HSE06 predicts that TiIrBi (F-43m, cubic) has a lowest q = 0 optical phonon frequency ν_opt (minus sign if imaginary) of 170.2 cm^-1.
Measurements on Ti2Co (Fd-3m) find a band gap of 0 eV (a metal, no gap). SCAN+rVV10 gives Ti2Co (I4/mcm) a theoretical band-gap energy of 0.0 eV.
PET-OMat-S (machine-learned potential) predicts that ZnMn2SnO6 (R3, rhombohedral) has a c44 of 40.77 GPa, a ν_VRH of 0.329, a speed of sound (longitudinal, polycrystalline) of 6.098 km s⁻¹, an aggregate shear-wave velocity V_S of 3.075 km s⁻¹ and a θ_D^el of 456.9 K.
AM05 predicts that FeIr7 (Fm-3m, cubic) (external pressure of 15 GPa) (remark: not the ground state) has a net magnetization of 0.2 μB per atom.
PBEsol gives Ba3Ti2S7 (I4/mmm) a cell volume per atom of 23 Å³/atom.
WC gives Pt7Ag (Fm-3m, cubic) a ΔH_f of 0.0 eV per atom.
r²SCAN predicts that AgHg2InSe3S (Cm) has a highest Γ-point phonon frequency of the simulation cell of 274.7 cm^-1 and a ΔE_mix vs. Cm AgHg2InS4 and Cm AgHg2InSe4 of 9.457 meV atom⁻¹.
HSE06 gives Ba3SrGa4Si4 (P-6m2, hexagonal) (remark: without LO-TO splitting) a highest phonon wavenumber at q = 0 (without LO–TO splitting) of 360 cm^-1.
HSE06 predicts that BaGa2O4 (Ama2, orthorhombic) has a conduction-band effective mass of 0.38 m0.
r²SCAN predicts that Cs3RbLi2P2 (Pm, monoclinic) (-1.5% [100] uniaxial strain) has a length of lattice vector a of 6.467 Å, a b-axis length of 6.308 Å, a c of 7.098 Å, a density of 3.373 g/cc, an average nearest-neighbor distance ⟨d_NN⟩ of 3.022 Å and a smallest first-neighbour distance of cesium of 3.632 Å.
LDA gives NaCd2InSe2S2 (Fmm2) a cell volume per atom of 26 Å³/atom.
r²SCAN predicts that Mg2STe (R3m, rhombohedral) has a density of 3.115 g/cc, an average nearest-neighbor distance ⟨d_NN⟩ of 2.539 Å, a length of lattice vector a of 4.269 Å, a c of 21.10 Å and a shortest interatomic distance involving Mg of 2.444 Å.
PET-MAD-S 1.6 (machine-learned potential) gives La4N2S3 (C2/c, monoclinic) (+3% [010] uniaxial strain) a cell volume per atom of 24 Å³/atom.
PET-OMat-S+D3(BJ) (machine-learned potential) predicts that MgCdZn3O5 (R3m, rhombohedral) has a c44 of 29.29 GPa, a ν_VRH of 0.365, a speed of sound (longitudinal, polycrystalline) of 5.643 km s⁻¹, an aggregate shear-wave velocity V_S of 2.601 km s⁻¹ and a θ_D^el of 372.1 K.
rVV10 predicts that Y2In2Se5S (Cm) has a lowest q = 0 optical phonon frequency ν_opt (minus sign if imaginary) of 29.63 cm^-1.
PBEsol predicts that AgCuTl2S4 (I-4, tetragonal) has a VRH shear modulus G of 18.34 GPa, an aggregate Young's modulus Y (VRH) of 50.09 GPa, a c11 of 74.54 GPa, a c12 of 55.31 GPa, a c13 of 55.44 GPa and a c33 of 77.83 GPa.